fluorinated monoclinic HfO2(001), with 7.6 bridging F per nm², surface Hf atom (bonded to 4 O and 2 F, and to Cl of the adsorbate; 0.9 Å below the adsorbate-free surface's top heavy atom) beside reacted SiCl4 (split into Cl3Si (on Hf and O) and Cl (on Hf)), coverage 0.95 per nm² by PBEsol ΔSCF on r²SCAN+rVV10 geometries (remark: its lab check passed, but had no case like this; one of several forms of this termination; the surface is metastable, as it has a lower form; its calibration, in a metal, may not carry over; other products may be lower; less sure for a transition metal in a compound) => Hf 4f7/2 binding energy (referenced to the vacuum level of the adsorbate-free surface, calibrated to one measured line) 22.71 eV